{"compound": "WMo2N3", "space_group": "P-3m1", "system": "+1% uniaxial strain along [0001]", "method": "r²SCAN", "unit-cell parameter a [Å]": 2.840, "c [Å]": 17.33, "ρ_calc [g/cm^3]": 11.46, "nearest-neighbor distance averaged over all atoms [Å]": 2.177, "shortest bond length from W to its first coordination sphere [Å]": 2.173, "largest W–ligand distance in the first coordination shell [Å]": 2.180}
{"compound": "W2MoO9", "space_group": "Cmmm", "system": "-1% uniaxial strain along [010]", "method": "GGA-PBEsol", "unit-cell parameter a [Å]": 7.424, "lattice parameter b [Å]": 12.67, "c [Å]": 3.804, "ρ_calc [g/cm^3]": 5.639, "nearest-neighbor distance averaged over all atoms [Å]": 1.897, "shortest bond length from O to its first coordination sphere [Å]": 1.887}
{"compound": "GeBi2S2Te2", "space_group": "I-4m2", "system": "at 6 GPa", "method": "r²SCAN", "unit-cell parameter a [Å]": 5.721, "c [Å]": 11.59, "ρ_calc [g/cm^3]": 7.087, "nearest-neighbor distance averaged over all atoms [Å]": 2.808, "shortest bond length from S to its first coordination sphere [Å]": 2.816, "largest S–ligand distance in the first coordination shell [Å]": 2.862}
{"compound": "VW2Ge3Si3", "space_group": "Cm", "method": "GGA-PBEsol", "unit-cell parameter a [Å]": 12.54, "lattice parameter b [Å]": 3.234, "c [Å]": 7.983, "ρ_calc [g/cm^3]": 9.576, "nearest-neighbor distance averaged over all atoms [Å]": 2.587, "conventional unit-cell parameter β [deg]": 129.5}
{"compound": "Nb3WO8", "space_group": "C2/m", "method": "r²SCAN", "unit-cell parameter a [Å]": 9.915, "lattice parameter b [Å]": 5.663, "c [Å]": 4.951, "ρ_calc [g/cm^3]": 7.055, "nearest-neighbor distance averaged over all atoms [Å]": 1.996, "conventional unit-cell parameter β [deg]": 90.19}
{"compound": "cristobalite-type BPO4", "space_group": "I-4", "method": "r²SCAN", "unit-cell parameter a [Å]": 4.355, "c [Å]": 6.661, "ρ_calc [g/cm^3]": 2.781, "nearest-neighbor distance averaged over all atoms [Å]": 1.474, "expt.": "a = 4.338, c = 6.651 Å (tetragonal, hydrothermally grown), density = 2.802 g/cm³ (high-cristobalite type, X-ray density)"}
{"compound": "CuGa2Al3O8", "space_group": "Cm", "method": "GGA-PBEsol", "unit-cell parameter a [Å]": 19.95, "lattice parameter b [Å]": 2.979, "c [Å]": 5.053, "ρ_calc [g/cm^3]": 4.562, "nearest-neighbor distance averaged over all atoms [Å]": 1.829, "conventional unit-cell parameter β [deg]": 93.11}
{"compound": "Cd2Hg2S2TeSe", "space_group": "Pm", "method": "GGA-PBE", "unit-cell parameter a [Å]": 7.588, "lattice parameter b [Å]": 4.382, "c [Å]": 7.612, "ρ_calc [g/cm^3]": 6.237, "nearest-neighbor distance averaged over all atoms [Å]": 2.641, "conventional unit-cell parameter β [deg]": 109.4}
{"compound": "ordered Sn0.75Ge0.25O2", "space_group": "C2/m", "system": "+4.5% biaxial strain in the (010) plane", "method": "GGA-PBEsol", "unit-cell parameter a [Å]": 9.731, "lattice parameter b [Å]": 6.118, "c [Å]": 4.923, "ρ_calc [g/cm^3]": 6.309, "nearest-neighbor distance averaged over all atoms [Å]": 1.993, "shortest bond length from Sn to its first coordination sphere [Å]": 2.037}
{"compound": "CoRuGeSi", "space_group": "P4mm", "system": "-2% biaxial strain in the (110) plane", "method": "GGA-PBEsol", "unit-cell parameter a [Å]": 3.109, "c [Å]": 5.129, "ρ_calc [g/cm^3]": 8.737, "nearest-neighbor distance averaged over all atoms [Å]": 2.329, "shortest bond length from Co to its first coordination sphere [Å]": 2.295, "largest Co–ligand distance in the first coordination shell [Å]": 2.364}
{"compound": "AlNbN2Br2", "space_group": "Pm", "system": "+1% biaxial strain in the (100) plane", "method": "PBE+D3(BJ)", "unit-cell parameter a [Å]": 5.611, "lattice parameter b [Å]": 3.293, "c [Å]": 5.720, "ρ_calc [g/cm^3]": 4.855, "nearest-neighbor distance averaged over all atoms [Å]": 2.198, "shortest bond length from N to its first coordination sphere [Å]": 1.921}
{"compound": "Ga3Al2BN6", "space_group": "Cm", "method": "GGA-PBEsol", "unit-cell parameter a [Å]": 11.23, "lattice parameter b [Å]": 3.056, "c [Å]": 7.334, "ρ_calc [g/cm^3]": 4.898, "nearest-neighbor distance averaged over all atoms [Å]": 1.796, "conventional unit-cell parameter β [deg]": 105.4}